Computed values

We ran ωB97M-V/SMD//B3LYP-D4 with no outer waters on the aqueous conversion of [Ti(C10H12N2O8)(H2O)] (distorted pentagonal bipyramidal, singlet, ligand bound by 2 amine N and 4 carboxyl O) to [Ti(C10H12N2O8)(H2O)2] (dodecahedral, singlet, ligand bound by 2 amine N and 4 carboxyl O) (balanced by liquid water; ligand, in any protonation state: ethylenediaminetetraacetate) (remark: not checked against measurements) and found that its standard free energy change ΔG° at 25 °C is 22.3 kJ mol⁻¹.

When the reaction Si-O + HF → Si-F + H-O of one molecule with one Si-O bond in Si27C18O45H54 model of organosilicate glass (SiCOH) with a methyl-to-silicon ratio of 2:3 (at one 1.63 Å bond picked for a low transition state, with the attacked Si bonded to 3 O and 1 C, and the leaving O to 2 Si at an angle of 134° to the bond) is calculated with rev-vdW-DF2 on r2SCAN+rVV10 geometries (remark: barely checked against measurements; the glass is a bond-switching model; probably about 0.2 eV too low, to judge by coupled cluster on molecules; the highest of 2 saddles), the relative TS energy ΔE_TS (w.r.t. the gas-phase reactant and guest-free glass) is 0.57 eV and the energy barrier relative to the most stable pre-reaction complex at the bond is 0.92 eV.

We ran scalar-relativistic MP2 on a free pair of neutral aluminum and gallium atoms (lowest electronic state found, relative to the separate atoms) (remark: not checked against measurements) and found that its interaction energy at a separation of 1.8 Å is 1.520 eV, its interaction energy at a separation of 2 Å is -0.349 eV and its interaction energy at a separation of 2.2 Å is -1.098 eV.

When H2 on Ru(10-15) is calculated with detailed balance with unit sticking on optB88-vdW//rev-vdW-DF2 (remark: the same calculation in rev-vdW-DF2 missed its lab check on binding energies), the log₁₀ of the desorption rate coefficient in s⁻¹ at 200 °C is 8.6, the log₁₀ of the desorption rate coefficient in s⁻¹ at 300 °C is 9.5 and the log₁₀ of the desorption rate coefficient in s⁻¹ at 400 °C is 10.1.

We ran r2SCAN+rVV10 on a surface Mo atom (bonded to 10 Mo, and to Ta of the adsorbate; 0.1 Å above the adsorbate-free surface's top heavy atom) beside reacted Ta(NMe2)5 (split into C8H24N4Ta (on Mo) and C2H6N (on Mo)) on clean Mo(110) (coverage 0.89 per nm²) (remark: other products may be lower) and found that its lower end of the Mo–Mo bond-length range is 2.61 angstrom, its maximum Mo–Mo bond length is 3.13 angstrom and its r(Mo_surf–Ta_ads) is 2.87 angstrom.

We ran rev-vdW-DF2 on the reaction Si(CH3)2(N(C(CH3)(NCH(CH3)2))(CH(CH3)2))* → Si(CH3)(N(C(CH3)(NCH(CH3)2))(CH(CH3)2))* + CH3* on Cu(111) (remark: not checked against measurements) and found that its reaction energy with each species adsorbed separately is 0.80 eV.

We ran a collision-limit estimate on ωB97M-V//PBE0-D3(BJ) on the gas-phase reaction SiF3Br → SiF3 + Br (remark: not checked against measurements) and found that its common logarithm of an upper bound on the high-pressure-limit rate constant in s⁻¹ at 200 °C is -28.5, its common logarithm of an upper bound on the high-pressure-limit rate constant in s⁻¹ at 300 °C is -20.6 and its common logarithm of an upper bound on the high-pressure-limit rate constant in s⁻¹ at 400 °C is -15.0.

When the first intermediate in the aqueous cleavage of the Si-N bond of Si(NHSiH3)2(NH2)-NHSiH3 (a cluster model of silicon nitride) by HF with H3O⁺ (3 further explicit waters, etchant at 1 mol/L, its parts already together, associative path; at this point: adduct) is calculated with ωB97M-V/SMD//B3LYP-D4, the Wiberg bond index of the Si–N bond to the leaving group is 0.76, the intrinsic atomic orbital partial charge on the central silicon atom is 1.75 e, the leaving N atom charge (IAO) is -1.18 e and the Si–F Wiberg index for the newly created bond is 0.42.

We ran r2SCAN ΔSCF on r2SCAN+rVV10 geometries on a C atom (bonded to 3 H and S) of intact adsorbed MeSH on clean TiN(100) (coverage 0.86 per nm²) (remark: not checked against measurements) and found that its core-level C 1s binding-energy shift (relative to C bonded to 3 H and S in gaseous MeSH, after adding the adsorbate-free surface's work function) is -2.47 eV, its initial-state part of the C 1s shift (relative to C bonded to 3 H and S in gaseous MeSH, after adding the adsorbate-free surface's work function) is 0.49 eV and its final-state (screening) part of the C 1s shift (relative to C bonded to 3 H and S in gaseous MeSH, after adding the adsorbate-free surface's work function) is -2.96 eV.

When HfPdGa (P-62c) (r2SCAN structure) is calculated with LAK + Boltzmann transport with a constant mean free path (remark: the same calculation in r2SCAN missed its lab check; so anisotropic that a polycrystal's value can lie far from the mean), the 1/(e·abs(mean R_H)) at 295 K is 0.960 ×10²² cm⁻³ and the Hall mobility per nm of mean free path at 295 K is 1.62 cm²/Vs.

We ran r2SCAN (VASP) on cadmium on an indium site at a coherent twin boundary (CTB) on (111) in InP (F-43m) (a rotation twin, charge -1) (remark: not checked against measurements; uncertain by about 0.005 eV from the potential step across the fault) and found that its dopant segregation energy at the site closest to the fault plane, taken from the side of the polar fault with the lower dopant energy, negative values meaning segregation is favored is 0.004 eV and its dopant segregation energy at the most favorable site near the fault, taken from the side of the polar fault with the lower dopant energy, negative values meaning segregation is favored is 0.000 eV.

When GaCl3 on unpassivated C54-TiSi2(001) (coverage 0.64 per nm², reacted: split into Ga (on Si) and 3 × Cl (on Ti), 3 Ga-Cl bonds opened) is calculated with optB88-vdW (remark: not checked against measurements; the thin slab distorts; counts from the monomer, though the vapour can be largely dimers; the surface is metastable, as it has a lower form; other products may be lower), the adsorption energy of the reacted state relative to the gas-phase molecule (negative if exothermic) is -4.59 eV.

When a single O-for-Si substitution in the terminating Si plane of Mo3Si(110) (O relaxes off the site) is calculated with RPBE on rescaled rev-vdW-DF2 geometries (remark: the same calculation in rev-vdW-DF2 missed its lab check on pure metals), the substitutional formation energy E_f (μ_O from gaseous H2O minus H2, μ_Si from bulk solid Si) is 1.79 eV and the energy of the impurity at this site relative to the same kind of site 3.2 Å deep (negative means more stable here) is -2.53 eV.

When a vacuum-separated Hf0.5Zr0.5O2 (100) slab containing 6 cation planes and constructed from the antipolar orthorhombic structure (space group Pbca) (indexed on a 10.0 × 5.2 × 5.1 Å cell, Hf and Zr in alternate planes, with 2 H2O taken up on each face per 27 Å² cell) is calculated with one-shot HSE06 on r2SCAN+rVV10 orbitals and geometries (remark: this method missed its lab check; sensitive to the arrangement of H; the k-mesh can miss a band edge), the average bulk-referenced IP of the two surfaces is 8.10 eV.

When the GeH(OH)2-GeH3 + H2O2 reaction in water (Ge–Ge bond oxidation, Ge cluster model) (3 further explicit waters, etchant at 1 mol/L, multistep oxidation) is calculated with ωB97M-V/SMD//B3LYP-D4 (remark: this method missed its lab check), the ΔE_elec of the reactant complex vs. separated reactants is -44.7 kJ mol⁻¹, the ΔE_elec of TS1 (Ge–O formation, 2 H transfers) vs. separated reactants is 27.1 kJ mol⁻¹, the ΔE_elec of the intermediate (adduct) vs. separated reactants is 21.1 kJ mol⁻¹, the electronic energy of the second transition state relative to the separated reactants (Ge-O forms, Ge-Ge breaks and O-O breaks) is 80.0 kJ/mol and the electronic energy of the exit-channel complex relative to the separated-reactant asymptote is -422.0 kJ mol⁻¹.

When polar orthorhombic Hf0.5Zr0.5O2 (space group Pca2_1) with 3.12% of the cations replaced by In and 3.12% by Ta (stress-free, one quasi-random Hf15Zr15InTaO64 cell) is calculated with r2SCAN+rVV10, the mass density is 8.318 g cm⁻³ and the effective frequency of the polar phonons is 308 cm-1.

We ran RPBE//rev-vdW-DF2 on the reaction AlH(CH3)2Cl* + RhCl2* → Al(CH3)2Cl* + RhHCl2* on Al/Rh-terminated RhAl(110) (remark: a bond is so stretched that an adsorbate may be little more than its pieces; close to its periodic image, so may depend on the cell's size; only an estimate, as no saddle converged; further bonds break past the saddle) and found that its reaction barrier referenced to the separately adsorbed reactants is 0.97 eV.

We ran RPBE on Mo on Ir's site next to a vacancy of Ir in fcc Ir (Fm-3m) (in the lowest form on its migration path) (remark: a rival form or path lies close; the same calculation in PBEsol missed its lab check) and found that its P_min, lowest principal value of the elastic dipole tensor P_ij (P > 0 for expansion) is -9.7 eV, its P_2, elastic dipole tensor eigenvalue with P_1 ≤ P_2 ≤ P_3 (positive for expansion) is -9.7 eV and its largest principal value of the elastic dipole tensor (positive for lattice expansion) is -9.3 eV.

When the reaction CHCHC* → C2H2* + C* on Si-terminated hexagonal MoSi2(10-11) is calculated with harmonic transition-state theory on r2SCAN+rVV10//rev-vdW-DF2 (remark: the same calculation in rev-vdW-DF2 missed its lab check on barriers; the saddle has no imaginary mode on a rigid slab; the barrier may be too low, as DFT didn't follow the whole path), the log10 of the forward rate constant in s⁻¹ at 200 °C is -5.9, the log10 of the forward rate constant in s⁻¹ at 300 °C is -2.5, the log10 of the forward rate constant in s⁻¹ at 400 °C is -0.1 and the lg(k_rev/s⁻¹) at 300 °C, site-normalised, unit coverages is -2.2.

When a free-standing (001) film of 6 cation layers cut from monoclinic (P21/c) ZrO2 (with 3 H2O taken up on each face per 27 Å² cell) is calculated with r2SCAN on r2SCAN+rVV10 geometries (remark: not checked against measurements), the E_rel w.r.t. monoclinic P21/c bulk and H2O(g) at 0 K is -131.1 meV per cation.

When bulk PbZr0.5Ti0.5O3 with the polar tetragonal P4mm structure (ordered alloy, stress-free) is calculated with HSE06 on r2SCAN+rVV10 geometries (remark: not checked against measurements), the calculated VBM–CBM gap is 3.53 eV.

When the reaction [C6H6N]* + MoO2Cl2 → Cl* + [C6H6N]MoO2Cl at a full inhibitor layer of aniline (bound by aniline + OH* → C6H6N* + H2O; 4.3 per nm²), less one molecule per cell, on amorphous InGaZnO4 film surface with an areal OH density of 6.9/nm² (1.16 nm² cell, gas at 10 Pa) is calculated with transition-state theory on r2SCAN+rVV10 (remark: not checked against measurements; an unconfirmed saddle; in the adsorbed product the ligand only bridges to the surface; one patch of a glass that a learned potential made; the slab has a lower form; with estimated vibrations), the log10 of the site-normalized net reaction rate in s⁻¹ at 250 °C, with competing channels neglected is -2.5, the log10 of the site-normalized net reaction rate in s⁻¹ at 400 °C, with competing channels neglected is -0.8 and the log10 of the site-normalized net reaction rate in s⁻¹ at 550 °C, with competing channels neglected is 0.2.

We ran r2SCAN+rVV10 on a top Pd atom (originally bonded to 4 Cl) carrying 1 PMe3 on α-PdCl2(110) (1.55 nm² cell) and found that its Bader charge of the Pd atom is 0.47 e, its summed ligand Bader charge is 0.62 e, its Δz(Pd), outward positive is 1.05 angstrom, its length of the shortest bond between Pd and a surface atom is 2.33 angstrom and its CN of Pd to the surface (remaining bonds, excluding ligands) is 3.

When tetragonal (P42/nmc) Hf0.5Zr0.5O2 with Y on 12.5% of the cation sites and compensating vacancies on 3.12% of the O sites (stress-free, one quasi-random Hf14Zr14Y4O62 cell) is calculated with DFT (LDA) (remark: the same calculation in r2SCAN+rVV10 missed its lab check), the energy relative to the polar orthorhombic Pca2_1 phase is -33.1 meV per formula unit.

We ran scalar-relativistic r2SCAN on a free pair of neutral hydrogen and lutetium atoms (lowest electronic state found) and found that its highest occupied one-electron energy level at an internuclear separation of 1.3 Å is -3.92 eV, its highest occupied one-electron energy level at an internuclear separation of 1.4 Å is -3.95 eV and its highest occupied one-electron energy level at an internuclear separation of 1.5 Å is -3.99 eV.

We ran r2SCAN+rVV10 with PBEsol's Born charges and ε∞ on perovskite SrTiO3 with 4 Ca for Sr in 8 formula units (one quasi-random cell, (001) film clamped to the lattice of LaNiO3, space group Pm, pseudocubic axes a ≤ b, single domain at 0 K and fixed strain) (remark: this method missed its lab check; the perovskite cell's tilts and polarity may come from its cation order; for one orientation of the dopants; the cell is polar, so this may be a frozen ferroelectric's response; omits the quantum motion that keeps real SrTiO3 non-polar) and found that its out-of-plane differential permittivity averaged over fields from −1 to +1 MV/cm is 61.1, its induced out-of-plane polarisation at a field of 1 MV/cm, in the stiffer sense is 4.24 μC/cm² and its capacitive energy density at 1 MV/cm (E ⊥ film plane, stiffer bias direction) is 2.05 J/cm³.

When substitutional gadolinium on the gallium site in GaN (neutral) is calculated with DFT-PBEsol (remark: from a small supercell, whose images affect the defect strongly), the Gd-N bond length (3 nearest N atoms) is 2.18 angstrom, the harmonic gadolinium–nitrogen stretch constant for the 3 closest nitrogen atoms is 11.7 eV/Å², the d(Gd–N) for the 4th nearest N atom is 2.21 angstrom and the Gd–N stretching force constant for the 4th nearest N atom is 10.1 eV/Å².

We ran r2SCAN-D4//ωB97X-D3(BJ) on the gas-phase reaction e + ZrF2(OH)2 → ZrF(OH)2 + F⁺ + 2e (remark: not checked against measurements) and found that its 0 K thermochemical limit for the reaction is 24.20 eV.

We ran transition-state theory on CCSD(T)//PBE0-D3(BJ) on the gas-phase reaction SnMe4 + H2O → SnMe3(OH) + CH4 (remark: not checked against measurements; the barrier from the reactants' complex may be much higher) and found that its log10 of the rate per molecule in s⁻¹ at a co-reactant partial pressure of 100 Pa and 200 °C is -13.3, its log10 of the rate per molecule in s⁻¹ at a co-reactant partial pressure of 100 Pa and 300 °C is -10.3 and its log10 of the rate per molecule in s⁻¹ at a co-reactant partial pressure of 100 Pa and 400 °C is -8.2.

We ran a mean-field microkinetic model on optB88-vdW//rev-vdW-DF2 (worse than guessing on published processes) on thermal ALD of CoAl on Al/Co-terminated CoAl(110) using Co(CH2CHCH2)(CO)3, Al(CH3)3 and H2 in sequence (doses: 10 Pa for 2 s then 100 Pa for 10 s then 100 Pa for 10 s, with 5 s purges) (remark: this model missed its lab check; growth from the precursor alone may be false; the model has no sink for the precursor's carbon, so any that stays limits growth; unlimited, CVD-like growth from an endless supply of gas, off the film's composition, with solid C favoured; the amount may depend on the film's assumed reach; the co-reactant alone keeps depositing its own metal) and found that its net areal density of Al atoms added per cycle at 400 °C is 28 atoms/nm² and its net areal density of Co atoms added per cycle at 400 °C is 4.6 atoms/nm².

When dissociative electron attachment to gas-phase WOI2 yielding WI2⁻ + O is calculated with PBE0-D3(BJ)//ωB97X-D3(BJ) (remark: not checked against measurements), the 0 K thermochemical limit for the reaction is 5.10 eV.

When a Si-centred dangling bond with O₂Si back-bonds near the interface of SiO2 on Si(001), model #2 (0.9 Å into the amorphous SiO2 from interface 1, total charge +1, reaction: Si-H + H in a bond of the channel → bare Si + H2) is calculated with hybrid DFT (HSE06) (remark: one path at one site in one model; the bonds that change differ from those named; this method missed its lab check), the forward energy barrier is 1.40 eV.